Computed values

- rhombohedral O6SnSrTi2 (space group No. 146), cell parameters taken from SrSnHf2O6: LDA calculated smallest direct gap 1.560 eV
- tetragonal Au2BaO2 (space group No. 141): LDA mean electron effective mass 0.31 electron masses
- tetragonal NbO2 (niobium(IV) oxide) (space group No. 141), (001)-plane biaxial strain: -3%: r2SCAN lattice constant a 3.892 Å, lattice constant c 8.895 Å, density 6.156 g/cm³, mean distance to the nearest neighbour 1.947 Å, shortest distance from Nb to its first shell of neighbours 1.947 Å, longest distance from Nb to its first shell of neighbours 2.178 Å [measured: unstrained NbO2 (I41/a): density 5.9 g/cm³ (single crystal, 293 K)]
- triclinic C10H8Cl2F2N2Pt (space group No. 2), under 1 GPa pressure: HISS calculated smallest direct gap 4.276 eV
- trigonal CaPd2Sn2Y (space group No. 164): PBEsol (remark: without LO-TO splitting) highest zone-center phonon frequency 205 cm⁻¹
- tetragonal Ba2CdN2 (space group No. 139): GLLB-SC calculated band gap 1.6 eV
- cubic Li2PtF6 (lithium hexafluoroplatinate(IV)) (space group No. 225): PBEsol calculated smallest direct gap 2.390 eV
- monoclinic O8Si3Sn (space group No. 5): PBEsol hole mass (harmonic mean over directions) 3.481 m_e